| Formula | Space group | Functional | Result |
|---|---|---|---|
| Sc₆Co₂Sn | Immm | PBEsol+DMFT at 600 K with a fixed double counting, paramagnetic | energy gap from paramagnetic DMFT 0.0 eV; m*/m_band (DMFT) 1.05; electronic specific heat coefficient γ per formula unit from dynamical mean-field theory 13.1 mJ/(mol K²); DMFT instantaneous local magnetic moment 1.405 μ_B; long-time μ_loc (DMFT) 0.09 μ_B |
| Sr₅Bi₂Te₂S₆ | P3̄m1 | r2SCAN+rVV10 | formation energy per atom -1.8 eV per atom |